Relaxed structures from a DFT study of interstitial H near the interface of Al2SiO5 on GaN(0001)

They can include metastable forms and reference structures, such as a clean host or a free molecule. Learned potentials proposed many of the starting structures, and made any amorphous part.

A periodic cell (Al30Ga75H5N75O76Si15, charge +1), relaxed in r2SCAN:
276
Lattice="11.4785 0 0 -0.4415 11.47 0 0.5053 -0.5656 23.5528" pbc="T T T"
N 3.57 0.918 0.026
N 0.98 10.134 0.032
N 0.449 1.659 0.061
N 2.671 3.961 0.074
N 8.046 5.549 0.088
N 10.264 7.843 0.064
N 7.217 8.592 0.055
N 9.363 10.863 0.083
Ga 8.444 0.717 0.507
Ga 5.368 1.484 0.493
Ga 7.548 3.728 0.55
Ga 3.613 7.525 0.531
Ga 10.666 3.007 0.636
Ga 4.48 4.512 0.574
Ga 1.39 5.295 0.611
Ga 9.855 5.996 0.6
Ga 6.667 6.817 0.631
Ga 5.829 9.824 0.565
Ga 2.799 10.55 0.588
Ga 2.225 2.19 0.68
Ga 0.57 8.327 0.65
Ga 8.917 9.073 0.728
Ga -0.349 11.372 0.714
N 8.448 0.681 2.486
N 5.374 1.439 2.477
N 7.573 3.735 2.515
N 4.484 4.497 2.546
N 3.59 7.557 2.531
N 5.82 9.873 2.53
N 2.268 2.189 2.608
N 10.663 2.977 2.585
N 1.4 5.294 2.571
N 9.801 6.036 2.564
N 6.693 6.805 2.588
N 0.538 8.331 2.587
N 8.92 9.094 2.645
N 2.733 10.613 2.553
N -0.369 11.371 2.632
Ga 5.807 3.227 3.148
Ga 6.691 0.178 3.165
Ga 3.62 0.921 3.185
Ga 0.5 1.697 3.233
Ga 8.886 2.463 3.166
Ga 2.723 3.998 3.175
Ga 11.117 4.763 3.201
Ga 8.021 5.521 3.171
Ga 4.916 6.285 3.169
Ga 1.858 7.058 3.226
Ga 10.25 7.811 3.225
Ga 7.127 8.589 3.205
Ga 4.053 9.334 3.171
Ga 0.98 10.111 3.231
Ga 9.327 10.892 3.222
N 6.693 0.17 5.132
N 8.893 2.456 5.127
N 5.807 3.234 5.109
N 2.713 3.993 5.137
N 8.018 5.522 5.134
N 4.913 6.29 5.135
N 4.038 9.346 5.142
N 3.603 0.932 5.152
N 0.504 1.691 5.182
N 11.114 4.754 5.152
N 1.839 7.063 5.182
N 10.237 7.827 5.179
N 7.119 8.594 5.163
N 0.961 10.121 5.187
N 9.337 10.887 5.172
Ga 5.375 1.458 5.747
Ga 11.543 -0.091 5.82
Ga 8.453 0.684 5.788
Ga 2.273 2.217 5.775
Ga 10.655 2.972 5.773
Ga 7.571 3.734 5.75
Ga 4.48 4.505 5.753
Ga 1.4 5.268 5.777
Ga 9.787 6.03 5.759
Ga 6.679 6.796 5.755
Ga 3.612 7.569 5.797
Ga 0.523 8.342 5.819
Ga 8.888 9.098 5.785
Ga 5.787 9.86 5.795
Ga 2.73 10.617 5.806
N 8.46 0.676 7.746
N 5.374 1.472 7.694
N 2.257 2.225 7.747
N 10.66 2.969 7.73
N 7.575 3.729 7.71
N 4.47 4.503 7.715
N 1.397 5.271 7.732
N 9.796 6.03 7.708
N 6.671 6.792 7.71
N 8.877 9.093 7.746
N 11.532 -0.096 7.794
N 3.608 7.568 7.76
N 0.527 8.365 7.787
N 5.757 9.86 7.767
N 2.724 10.636 7.789
Ga 6.677 0.186 8.335
Ga 3.619 0.974 8.299
Ga 5.802 3.25 8.343
Ga 11.114 4.749 8.338
Ga 8.016 5.528 8.291
Ga 10.217 7.819 8.325
Ga 0.489 1.697 8.379
Ga 8.902 2.465 8.364
Ga 2.718 4.011 8.375
Ga 4.918 6.269 8.373
Ga 1.845 7.049 8.362
Ga 7.099 8.576 8.357
Ga 9.314 10.86 8.42
Ga 3.999 9.333 8.472
Ga 0.971 10.157 8.454
N 8.031 5.533 10.222
N 6.661 0.195 10.265
N 3.651 1.11 10.267
N 8.914 2.47 10.334
N 5.804 3.256 10.3
N 11.126 4.734 10.297
N 4.932 6.202 10.339
N 1.831 7.041 10.309
N 10.201 7.786 10.275
N 7.057 8.563 10.297
N 0.474 1.685 10.356
N 2.708 4.023 10.364
N 9.274 10.838 10.413
H 3.408 0.159 10.513
N 3.96 9.235 10.478
N 0.926 10.158 10.46
Ga 9.779 6.005 10.833
Ga 0.445 8.279 10.83
Ga 5.426 1.477 10.935
Ga 2.224 2.251 10.896
Ga 7.578 3.785 10.851
Ga 1.377 5.292 10.943
Ga 6.693 6.766 10.893
Ga 5.754 9.867 10.929
Ga 8.399 0.687 10.956
Ga 10.662 2.988 10.981
Ga 4.485 4.468 11.04
Ga 8.82 9.011 11.004
Ga 11.45 -0.068 11.051
Ga 3.622 7.38 11.069
Ga 2.497 9.859 11.605
H 8.91 8.573 12.463
O 1.148 8.615 12.576
O 6.047 10.352 12.611
O 7.566 3.828 12.705
O 9.784 5.668 12.68
O 6.842 6.407 12.681
O 8.358 1.083 12.821
O 5.468 1.799 12.799
O 2.265 2.039 12.753
O 1.15 5.51 12.848
O 11.112 0.369 12.914
O 11.133 3.159 12.885
O 4.172 4.161 12.929
O 3.542 7.069 12.877
O 3.374 10.527 13.021
Al 7.132 2.252 13.415
Al 0.632 1.774 13.544
Al 11.118 4.837 13.495
Al 8.198 5.421 13.507
Al 3.891 2.215 13.608
Al 9.522 0.2 13.88
Al 2.259 6.486 13.857
O 8.184 10.098 13.992
Si 0.641 8.863 14.121
Si 6.493 10.08 14.098
Al 6.401 7.06 14.293
O 10.561 8.822 14.299
Si 4.376 4.721 14.474
Si 2.915 10.835 14.533
O 8.172 7.045 14.605
O 5.959 8.658 14.623
O 1.396 10.208 14.576
O 3.499 0.942 14.762
Al 8.914 8.635 14.798
O 8.822 4.49 14.873
O 5.623 5.605 14.857
O 1.206 7.508 14.909
O 7.199 2.407 15.083
O 4.235 3.211 15.129
O 3.011 5.418 15.129
O 6.522 -0.281 15.162
O 0.858 1.748 15.209
O 11.221 5.282 15.258
O 9.762 0.8 15.443
O 3.623 10.311 15.945
Si 9.801 4.788 16.055
Al 0.139 6.795 16.365
O 8.702 9.264 16.363
Si 6.802 2.443 16.588
Al 1.191 1.025 16.686
Al 3.868 2.333 16.714
Al 5.274 11.066 16.69
O 5.461 1.487 16.856
O 10.112 3.438 16.935
Al 9.567 1.315 17.028
Al 2.76 5.008 17.023
O 9.735 6.16 16.964
O 0.867 10.758 16.977
O 1.653 3.587 17.087
O 6.661 3.893 17.225
O 11.242 8.29 17.169
O 2.824 1.085 17.394
O 1.49 6.258 17.369
Al 2.727 10.721 17.5
O 7.874 1.617 17.552
O 4.043 3.853 17.695
O 3.905 6.589 17.689
O 6.724 6.791 17.704
O 6.592 10.115 17.737
Si 8.212 9.696 17.786
Al 11.649 3.316 17.866
Si 0.444 9.491 17.918
O 11.324 1.442 17.951
O 9.428 -0.288 18.197
Al 8.437 6.74 18.213
O 2.065 9.096 18.188
O 4.299 10.848 18.275
Al 2.45 7.363 18.435
Si 5.338 6.891 18.506
Al 5.585 4.071 18.586
O 8.501 8.446 18.776
O 4.99 8.305 19.241
Al 5.516 10.046 19.233
O 11.232 10.14 19.193
Al 10.775 0.118 19.283
O 11.285 4.15 19.349
O 8.782 5.33 19.276
Al 7.543 1.71 19.408
O 9.141 2.57 19.523
O 5.398 5.576 19.53
O 6.186 2.784 19.622
Si 9.684 4.125 19.758
O 7.154 0.034 19.954
O 2.057 6.964 20.02
O 10.658 0.889 20.916
O 5.371 10.007 21.086
O 1.717 -0.373 21.282
O 1.387 2.559 21.291
O 2.312 4.718 21.274
O 9.377 7.275 21.299
O 6.343 7.48 21.342
O 2.919 9.055 21.348
O 7.62 1.932 21.36
O 4.583 2.596 21.405
O 10.023 3.849 21.38
O 8.053 9.822 21.36
Si 6.21 2.911 21.523
Al 0.425 4.232 21.508
O 6.671 4.454 21.489
Al 5.649 5.861 21.5
O 0.298 6.041 21.473
Si 2.388 6.348 21.472
O 4.031 6.676 21.481
Al 4.592 8.434 21.54
O 0.214 8.651 21.451
Si 6.775 10.782 21.492
Al 9.398 2.137 21.554
Al 7.92 8.108 21.716
Al 0.81 0.988 21.765
Al 3.022 3.199 21.779
Si 1.505 9.593 21.807
Si 10.863 7.318 21.861
H 4.027 0.354 22.558
H 8.516 4.992 22.621
H 9.866 10.219 22.617
N 7.171 -0.356 23.261
N 9.441 1.922 23.441
N 6.288 2.684 23.421
N 2.299 6.519 23.358
N 11.672 4.167 23.489
N 5.451 5.709 23.522
N 4.611 8.731 23.495

A periodic cell (Al30Ga75H5N75O76Si15, net moment 1 μB), relaxed in r2SCAN:
276
Lattice="11.4785 0 0 -0.4415 11.47 0 0.5053 -0.5656 23.5528" pbc="T T T"
N 3.589 0.919 0.02
N 7.237 8.599 0.034
N 0.997 10.131 0.029
N 0.471 1.66 0.053
N 2.696 3.959 0.074
N 8.072 5.549 0.068
N 10.286 7.843 0.053
N 9.383 10.869 0.071
Ga 8.462 0.723 0.498
Ga 5.383 1.492 0.493
Ga 7.569 3.73 0.543
Ga 3.637 7.529 0.53
Ga 10.689 3.003 0.637
Ga 4.505 4.513 0.575
Ga 1.416 5.29 0.618
Ga 9.876 5.998 0.594
Ga 6.693 6.822 0.617
Ga 0.588 8.326 0.647
Ga 5.849 9.826 0.559
Ga 2.819 10.55 0.584
Ga 2.246 2.189 0.679
Ga 8.935 9.076 0.709
Ga -0.329 11.375 0.708
N 8.462 0.684 2.473
N 5.387 1.44 2.473
N 7.589 3.733 2.507
N 4.502 4.493 2.545
N 3.611 7.556 2.525
N 5.838 9.874 2.523
N 2.751 10.611 2.546
N 2.289 2.186 2.602
N 10.684 2.975 2.58
N 1.422 5.286 2.57
N 9.818 6.029 2.552
N 6.713 6.804 2.574
N 0.557 8.325 2.58
N 8.937 9.092 2.624
N -0.351 11.372 2.625
Ga 6.705 0.181 3.162
Ga 3.635 0.917 3.191
Ga 0.523 1.698 3.235
Ga 8.904 2.463 3.162
Ga 5.823 3.223 3.156
Ga 2.744 3.989 3.189
Ga 11.136 4.761 3.203
Ga 8.037 5.519 3.168
Ga 4.936 6.283 3.167
Ga 1.881 7.052 3.221
Ga 10.263 7.806 3.21
Ga 7.146 8.587 3.196
Ga 4.071 9.333 3.172
Ga 0.998 10.108 3.227
Ga 9.34 10.891 3.205
N 6.7 0.175 5.123
N 8.912 2.458 5.117
N 5.817 3.223 5.115
N 2.731 3.975 5.148
N 11.133 4.751 5.148
N 8.031 5.514 5.125
N 4.928 6.285 5.127
N 7.137 8.587 5.149
N 4.055 9.345 5.138
N 9.34 10.884 5.144
N 3.614 0.919 5.15
N 0.528 1.695 5.177
N 1.863 7.048 5.166
N 10.245 7.815 5.152
N 0.971 10.111 5.176
Ga 11.545 -0.087 5.791
Ga 8.464 0.686 5.775
Ga 5.373 1.448 5.771
Ga 2.299 2.196 5.812
Ga 10.674 2.97 5.778
Ga 7.584 3.727 5.753
Ga 4.495 4.503 5.766
Ga 1.421 5.259 5.787
Ga 9.801 6.023 5.758
Ga 6.693 6.79 5.754
Ga 3.63 7.566 5.799
Ga 0.534 8.317 5.791
Ga 8.909 9.092 5.771
Ga 5.811 9.86 5.787
Ga 2.739 10.609 5.82
N 11.513 -0.085 7.74
N 8.468 0.688 7.72
N 5.353 1.456 7.717
N 10.68 2.966 7.73
N 7.582 3.718 7.706
N 4.481 4.507 7.72
N 1.423 5.259 7.736
N 9.806 6.014 7.699
N 6.683 6.783 7.704
N 0.529 8.315 7.732
N 8.91 9.087 7.722
N 5.799 9.863 7.745
N 2.291 2.184 7.787
N 3.627 7.572 7.752
N 2.707 10.599 7.797
Ga 6.694 0.198 8.326
Ga 5.803 3.244 8.348
Ga 11.136 4.747 8.346
Ga 8.028 5.517 8.292
Ga 10.235 7.799 8.336
Ga 7.139 8.565 8.336
Ga 3.625 0.899 8.437
Ga 0.505 1.682 8.384
Ga 8.918 2.464 8.368
Ga 2.736 3.988 8.395
Ga 4.923 6.277 8.397
Ga 1.867 7.048 8.373
Ga 0.906 10.111 8.359
Ga 9.308 10.865 8.401
Ga 4.043 9.336 8.465
N 6.682 0.24 10.245
N 8.046 5.526 10.217
N 8.937 2.481 10.335
N 5.815 3.295 10.298
N 11.159 4.739 10.3
N 1.875 7.053 10.31
N 10.231 7.752 10.269
N 7.161 8.53 10.27
N 0.578 10.068 10.291
N 3.681 0.933 10.407
N 0.494 1.672 10.359
N 2.726 3.987 10.369
N 4.915 6.258 10.358
N 4.128 9.296 10.432
N 9.207 10.86 10.377
Ga 9.795 5.996 10.836
H 1.463 10.37 10.758
Ga 5.425 1.519 10.917
Ga 2.29 2.171 10.902
Ga 7.594 3.789 10.852
Ga 6.701 6.761 10.878
Ga 0.484 8.244 10.909
Ga 5.92 9.867 10.864
Ga 11.341 -0.038 11.034
Ga 8.385 0.712 10.978
Ga 10.693 2.995 10.976
Ga 4.483 4.509 11.044
Ga 1.425 5.291 10.951
Ga 8.894 9.006 10.997
Ga 3.618 7.527 11.116
Ga 3.162 10.645 11.472
H 9.077 8.743 12.492
O 6.303 10.35 12.533
O 7.572 3.84 12.704
O 9.797 5.659 12.69
O 6.864 6.42 12.669
O 0.904 8.25 12.691
O 8.371 1.113 12.846
O 5.472 1.811 12.799
O 2.26 2.086 12.769
O 11.086 0.368 12.908
O 11.121 3.148 12.883
O 4.184 4.165 12.924
O 1.189 5.458 12.86
O 3.555 7.075 12.889
O 3.788 10.337 13.18
Al 7.124 2.271 13.418
Al 0.637 1.765 13.517
Al 11.145 4.827 13.484
Al 8.202 5.434 13.504
Al 3.888 2.23 13.624
Al 2.192 6.598 13.82
Al 9.517 0.205 13.909
Si 6.492 10.096 14.085
O 8.188 10.117 14.105
Si 0.607 8.845 14.153
Al 6.39 7.07 14.271
O 1.492 10.174 14.405
Si 4.329 4.76 14.456
O 10.565 8.954 14.538
Si 3.02 10.774 14.506
O 8.168 7.066 14.601
O 5.942 8.671 14.58
O 3.488 0.894 14.693
O 5.602 5.618 14.841
O 8.766 4.497 14.889
Al 8.901 8.652 14.877
O 1.187 7.535 15.034
O 6.471 -0.274 15.149
O 7.13 2.42 15.088
O 4.14 3.25 15.146
O 2.992 5.498 15.113
O 0.82 1.727 15.19
O 11.208 5.262 15.259
O 9.75 0.804 15.476
Si 9.78 4.782 16.037
O 3.622 10.298 15.987
Al 0.127 6.78 16.412
O 8.66 9.176 16.473
Al 1.109 0.861 16.593
Si 6.705 2.459 16.584
Al 5.672 -0.359 16.692
Al 3.682 2.408 16.761
O 5.344 1.536 16.855
O 10.126 3.401 16.877
O 0.821 10.611 16.87
Al 9.521 1.405 17.024
O 1.777 3.543 16.983
Al 2.801 5.059 16.98
O 9.721 6.144 16.958
O 6.639 3.913 17.228
O 2.719 1.025 17.36
O 1.489 6.213 17.404
O 11.208 8.178 17.382
O 7.797 1.614 17.53
Al 2.707 10.697 17.498
Al 0.253 3.271 17.73
O 4.034 3.902 17.749
O 3.911 6.629 17.693
O 6.73 6.808 17.726
O 6.556 10.143 17.763
O 11.331 1.415 17.892
Si 8.171 9.706 17.859
Si 0.429 9.455 17.957
O 9.385 -0.271 18.239
Al 8.448 6.761 18.229
O 2.058 9.093 18.228
O 4.262 10.887 18.304
Al 2.432 7.352 18.447
Si 5.341 6.919 18.52
Al 5.587 4.096 18.599
O 8.443 8.46 18.875
O 11.331 4.117 19.2
Al 5.481 10.079 19.246
O 11.267 10.217 19.193
Al 10.766 0.165 19.254
O 8.832 5.319 19.262
O 4.984 8.324 19.273
Al 7.554 1.725 19.39
O 9.177 2.549 19.435
O 5.403 5.601 19.544
O 6.21 2.814 19.632
Si 9.758 4.098 19.667
O 7.129 0.07 19.976
O 2.073 6.961 20.042
O 10.686 0.905 20.907
O 5.374 10.023 21.101
O 1.749 -0.373 21.291
O 7.673 1.978 21.339
O 1.421 2.561 21.292
O 10.107 3.819 21.297
O 2.335 4.721 21.29
O 9.394 7.287 21.293
O 6.36 7.494 21.339
O 4.614 2.607 21.403
O 0.236 8.646 21.438
O 2.937 9.05 21.35
O 8.065 9.852 21.36
Al 9.441 2.142 21.546
Si 6.243 2.931 21.509
Al 0.463 4.228 21.54
O 6.699 4.475 21.492
Al 5.673 5.873 21.5
O 0.293 6.023 21.46
Si 2.423 6.349 21.484
O 4.056 6.68 21.493
Al 4.614 8.437 21.526
Si 6.779 10.799 21.495
Al 7.939 8.13 21.684
Al 0.837 0.988 21.754
Al 3.053 3.2 21.78
Si 10.88 7.312 21.849
Si 1.525 9.589 21.805
H 4.047 0.353 22.552
H 8.534 4.995 22.6
H 9.886 10.229 22.605
N 7.186 -0.342 23.261
N 9.468 1.93 23.432
N 6.313 2.687 23.411
N 2.317 6.517 23.36
N 11.695 4.165 23.493
N 5.473 5.711 23.521
N 4.63 8.733 23.49

A periodic cell (Al30Ga75H5N75O76Si15, net moment 1 μB), relaxed in r2SCAN:
276
Lattice="11.4785 0 0 -0.4415 11.47 0 0.5053 -0.5656 23.5528" pbc="T T T"
N 3.572 0.918 0.016
N 7.219 8.592 0.046
N 0.982 10.134 0.023
N 0.451 1.659 0.053
N 2.672 3.961 0.067
N 8.047 5.549 0.078
N 10.265 7.843 0.055
N 9.366 10.863 0.073
Ga 8.446 0.716 0.506
Ga 5.369 1.484 0.49
Ga 7.549 3.728 0.548
Ga 3.614 7.525 0.532
Ga 10.667 3.007 0.634
Ga 4.481 4.513 0.573
Ga 1.391 5.293 0.61
Ga 9.857 5.996 0.598
Ga 6.669 6.817 0.628
Ga 0.571 8.327 0.646
Ga 5.831 9.823 0.563
Ga 2.801 10.551 0.586
Ga 2.228 2.189 0.677
Ga 8.919 9.074 0.723
Ga -0.348 11.372 0.71
N 8.45 0.68 2.479
N 5.377 1.439 2.469
N 7.574 3.736 2.508
N 4.485 4.497 2.539
N 3.592 7.556 2.524
N 5.822 9.873 2.522
N 2.736 10.613 2.545
N 2.27 2.189 2.6
N 10.665 2.977 2.578
N 1.401 5.294 2.564
N 9.803 6.035 2.556
N 6.695 6.805 2.58
N 0.54 8.33 2.579
N 8.922 9.094 2.637
N -0.367 11.371 2.625
Ga 5.809 3.226 3.148
Ga 6.693 0.178 3.163
Ga 3.622 0.921 3.184
Ga 0.502 1.697 3.232
Ga 8.887 2.462 3.166
Ga 2.724 3.997 3.176
Ga 11.119 4.763 3.201
Ga 8.023 5.521 3.171
Ga 4.918 6.285 3.17
Ga 1.86 7.058 3.225
Ga 10.252 7.81 3.223
Ga 7.129 8.589 3.205
Ga 4.056 9.334 3.171
Ga 0.982 10.111 3.23
Ga 9.329 10.892 3.221
N 6.696 0.17 5.126
N 3.606 0.932 5.146
N 8.895 2.456 5.123
N 5.809 3.233 5.105
N 2.716 3.993 5.133
N 11.116 4.754 5.149
N 8.021 5.522 5.13
N 4.916 6.29 5.131
N 4.042 9.346 5.137
N 0.506 1.691 5.177
N 1.842 7.062 5.175
N 10.239 7.826 5.173
N 7.122 8.593 5.158
N 0.964 10.119 5.181
N 9.339 10.886 5.166
Ga 5.377 1.456 5.746
Ga 11.546 -0.091 5.821
Ga 8.456 0.683 5.789
Ga 2.275 2.216 5.775
Ga 10.657 2.972 5.775
Ga 7.573 3.734 5.752
Ga 4.482 4.505 5.755
Ga 1.402 5.269 5.779
Ga 9.79 6.031 5.763
Ga 6.682 6.796 5.757
Ga 3.615 7.569 5.798
Ga 0.525 8.341 5.819
Ga 8.891 9.098 5.787
Ga 5.79 9.86 5.796
Ga 2.732 10.617 5.807
N 8.462 0.677 7.746
N 5.376 1.472 7.692
N 2.258 2.225 7.744
N 10.661 2.97 7.731
N 7.576 3.73 7.71
N 4.471 4.504 7.715
N 1.399 5.271 7.733
N 9.798 6.03 7.71
N 6.673 6.793 7.712
N 8.881 9.093 7.746
N 11.533 -0.096 7.793
N 3.61 7.568 7.758
N 0.529 8.362 7.784
N 5.762 9.859 7.765
N 2.726 10.635 7.787
Ga 6.679 0.185 8.336
Ga 3.62 0.972 8.3
Ga 5.803 3.249 8.344
Ga 11.116 4.749 8.342
Ga 8.019 5.528 8.294
Ga 10.221 7.82 8.331
Ga 0.491 1.695 8.383
Ga 8.903 2.464 8.366
Ga 2.719 4.01 8.377
Ga 4.919 6.271 8.376
Ga 1.849 7.051 8.366
Ga 7.104 8.577 8.359
Ga 9.318 10.86 8.425
Ga 4.003 9.334 8.476
Ga 0.972 10.154 8.459
N 8.034 5.532 10.227
N 6.664 0.195 10.266
N 3.652 1.113 10.268
N 8.915 2.47 10.337
N 5.806 3.255 10.303
N 11.128 4.734 10.304
N 4.934 6.202 10.343
N 1.839 7.041 10.315
N 10.206 7.784 10.283
N 7.068 8.561 10.3
N 0.474 1.683 10.363
N 2.71 4.021 10.368
N 9.275 10.838 10.42
H 3.402 0.161 10.514
N 3.973 9.235 10.483
N 0.928 10.155 10.466
Ga 9.781 6.005 10.837
Ga 0.455 8.281 10.837
Ga 5.427 1.475 10.934
Ga 2.224 2.25 10.899
Ga 7.579 3.784 10.851
Ga 1.381 5.293 10.944
Ga 6.694 6.766 10.892
Ga 5.763 9.866 10.926
Ga 8.401 0.688 10.958
Ga 10.663 2.987 10.983
Ga 4.486 4.467 11.038
Ga 8.829 9.011 11.009
Ga 11.454 -0.073 11.06
Ga 3.627 7.385 11.078
Ga 2.514 9.881 11.609
H 8.909 8.579 12.474
O 1.149 8.6 12.594
O 6.062 10.351 12.61
O 7.562 3.832 12.71
O 9.782 5.668 12.691
O 6.841 6.409 12.685
O 8.354 1.088 12.829
O 5.464 1.796 12.804
O 2.265 2.04 12.763
O 11.106 0.373 12.93
O 11.133 3.162 12.898
O 4.172 4.157 12.934
O 1.154 5.517 12.857
O 3.558 7.062 12.891
O 3.402 10.495 13.055
Al 7.126 2.255 13.413
Al 0.63 1.774 13.547
Al 11.125 4.841 13.492
Al 8.193 5.423 13.509
Al 3.889 2.217 13.61
Al 9.518 0.208 13.885
Al 2.259 6.5 13.858
O 8.181 10.106 14.009
Si 0.64 8.866 14.128
Si 6.49 10.084 14.101
Al 6.395 7.063 14.291
O 10.563 8.821 14.325
Si 4.369 4.726 14.473
Si 2.916 10.833 14.545
O 8.165 7.05 14.611
O 5.958 8.661 14.631
O 1.393 10.214 14.585
O 3.499 0.943 14.773
Al 8.909 8.639 14.8
O 8.791 4.497 14.891
O 5.615 5.611 14.863
O 1.207 7.514 14.928
O 7.186 2.403 15.083
O 4.227 3.216 15.135
O 3.005 5.423 15.133
O 6.509 -0.28 15.167
O 0.853 1.746 15.214
O 11.208 5.282 15.259
O 9.755 0.802 15.453
O 3.616 10.312 15.965
Si 9.789 4.79 16.054
Al 0.135 6.795 16.366
O 8.703 9.259 16.371
Si 6.786 2.443 16.586
Al 5.705 -0.401 16.695
Al 1.179 1.008 16.683
Al 3.848 2.332 16.71
O 5.446 1.489 16.86
O 10.106 3.433 16.928
Al 9.557 1.333 17.029
Al 2.758 5.009 17.016
O 9.731 6.158 16.97
O 0.858 10.746 16.985
O 1.654 3.588 17.075
O 6.649 3.894 17.223
O 11.237 8.277 17.195
O 2.809 1.081 17.401
O 1.486 6.254 17.372
Al 2.721 10.721 17.515
O 7.86 1.617 17.55
O 4.033 3.85 17.7
O 3.902 6.59 17.687
O 6.723 6.791 17.704
O 6.586 10.116 17.738
Si 8.206 9.699 17.789
O 11.321 1.441 17.95
Al 11.65 3.314 17.851
Si 0.438 9.484 17.932
O 9.418 -0.283 18.201
Al 8.435 6.742 18.215
O 2.06 9.094 18.202
O 4.293 10.854 18.288
Al 2.446 7.359 18.435
Si 5.336 6.89 18.504
Al 5.576 4.067 18.585
O 8.492 8.448 18.78
O 4.987 8.304 19.235
Al 5.514 10.045 19.235
O 11.221 10.141 19.199
Al 10.768 0.122 19.28
O 11.283 4.15 19.33
O 8.78 5.328 19.276
Al 7.541 1.712 19.406
O 9.143 2.568 19.506
O 5.394 5.574 19.526
O 6.183 2.783 19.618
Si 9.686 4.121 19.747
O 7.15 0.037 19.954
O 2.056 6.961 20.021
O 10.657 0.891 20.912
O 5.373 10.004 21.083
O 1.717 -0.374 21.273
O 1.388 2.558 21.282
O 2.312 4.717 21.269
O 9.379 7.28 21.289
O 6.346 7.479 21.332
O 2.922 9.058 21.337
O 7.625 1.94 21.351
O 4.583 2.599 21.397
O 10.027 3.843 21.368
O 0.22 8.646 21.442
O 8.054 9.822 21.35
Si 6.21 2.913 21.522
Al 0.426 4.231 21.51
O 6.673 4.455 21.48
Al 5.651 5.861 21.501
O 0.289 6.035 21.462
Si 2.394 6.346 21.471
O 4.034 6.676 21.473
Al 4.593 8.433 21.539
Si 6.776 10.782 21.49
Al 9.4 2.136 21.554
Al 7.921 8.109 21.71
Al 0.812 0.987 21.76
Al 3.022 3.198 21.775
Si 1.508 9.592 21.801
Si 10.863 7.316 21.855
H 4.029 0.353 22.548
H 8.517 4.993 22.611
H 9.868 10.219 22.607
N 7.173 -0.354 23.252
N 2.299 6.519 23.349
N 9.443 1.922 23.436
N 6.288 2.685 23.412
N 11.674 4.166 23.482
N 5.453 5.71 23.513
N 4.612 8.729 23.488
